Simulation summary

At the r²SCAN level, hexagonal AgRbSeO₄ (P6₃) shows a zz component of the Rb electric-field-gradient tensor in its principal axis system of -4.59 ×10²¹ V/m², a Rb quadrupolar asymmetry parameter η_Q of 0.00, an absolute value of the nuclear quadrupole coupling constant of rubidium of 14.8 MHz, a Rb NQR frequency ν_NQR (highest line) of 7.41 MHz, a zz component of the Ag electric-field-gradient tensor in its principal axis system of 9.32 ×10²¹ V/m² and an Ag quadrupolar asymmetry parameter η_Q of 0.00.
According to r2SCAN+U+rVV10 shifted to the HSE06 gap, NaMnBr5 (P-1) has a computed excess of the optical onset over the energy gap of 0.24 eV, an E_onset (direct absorption, α = 10/μm) of 0.82 eV, a 589 nm absorption coefficient due to k-conserving transitions of 31 per μm and a limiting efficiency of a 0.5-micrometre-thick solar cell based on the direct absorption spectrum of 12.1 %.
According to r²SCAN, trigonal Cu₂YGdO₄ (P3̄m1) has a maximum spin moment within an atomic sphere of 6.85 μB.
According to HSE06, KBe2NpBr8 (R-3) has a computed direct gap E_g^dir of 3.78 eV.
According to r²SCAN, CaCrO4·H2O (Pbca) has an E_form of -2.03 eV per atom.
According to r²SCAN, tetragonal Rh₇La₃B₂ (I4/mmm) has a first-neighbor distance r(Rh–B) of 2.05 Å and a first-neighbor distance r(La–Rh) of 2.63 Å.
At the r2SCAN+rVV10 level, monoclinic C₁₂H₈N₂O₅ (C2/c) shows an elastic stiffness C44 of 5.2 GPa, an elastic stiffness C55 of 6.4 GPa, an elastic stiffness C66 of 4.6 GPa, an elastic stiffness C15 of 2.4 GPa, an elastic stiffness C25 of -1.5 GPa and an elastic stiffness C35 of 6.0 GPa.
According to r²SCAN, Co3Ga2Ge2 (Immm) has an average Bader volume of Co of 11.8 Å³, an average Bader volume of Ga of 12.8 Å³ and an average Bader volume of Ge of 14.9 Å³.